Calculated properties

Q: What does r2SCAN+rVV10 give for HfNI (hafnium nitride iodide) (Pmmn)?
A: The magnetic moment per atom is 0.00 Bohr magnetons per atom.

Task: estimate the r2SCAN+rVV10 result for BaBi4CaMg4 (P2/m).
Answer: magnetic moment per atom 0.00 Bohr magnetons per atom

Q: What does r2SCAN+D4 give for YBiO2Cl2 (P21/m)?
A: The magnetic moment per atom is 0.00 Bohr magnetons per atom.

Q: What does r2SCAN+rVV10 give for Bi3Br3S (C2/m)?
A: The magnetic moment per atom is 0.00 Bohr magnetons per atom.

Q: What does vdW-DF-cx give for AlAuO2 (I-4m2)?
A: The magnetic moment per atom is 0.00 Bohr magnetons per atom.

Task: estimate the r2SCAN+rVV10 result for In2LiPS2 (P-4m2).
Answer: magnetic moment per atom 0.00 Bohr magnetons per atom

Task: estimate the DFT-HSE06 result for RbCl3 (Pnma).
Answer: magnetic moment per atom 0.00 Bohr magnetons per atom

Q: What does DFT-r2SCAN give for IrSbTh (F-43m)?
A: The magnetic moment per atom is 0.00 Bohr magnetons per atom.

Task: estimate the r2SCAN+rVV10 result for Ba2H3I (P-3m1).
Answer: magnetic moment per atom 0.00 Bohr magnetons per atom

Task: estimate the DFT-r2SCAN result for ZnF2 (Fd-3m).
Answer: magnetic moment per atom 0.00 Bohr magnetons per atom

Q: What does DFT-r2SCAN give for W2CoB2 (Immm)?
A: The magnetic moment per atom is 0.00 Bohr magnetons per atom.

Q: What does DFT (LDA) give for PbI2 (P-3m1)?
A: The magnetic moment per atom is 0.00 Bohr magnetons per atom.

Q: What does r2SCAN+rVV10 give for Be2NdPt3 (P6/mmm) (remark: 4f moments left out)?
A: The magnetic moment per atom is 0.00 Bohr magnetons per atom.

Task: estimate the DFT-r2SCAN result for VO2F (vanadium dioxyfluoride) (Cc).
Answer: magnetic moment per atom 0.00 Bohr magnetons per atom

Task: estimate the r2SCAN+rVV10 result for Ga2PbRh3 (P6/mmm).
Answer: magnetic moment per atom 0.00 Bohr magnetons per atom

Q: What does DFT-r2SCAN give for Be7FNbO9 (P2)?
A: The magnetic moment per atom is 0.00 Bohr magnetons per atom.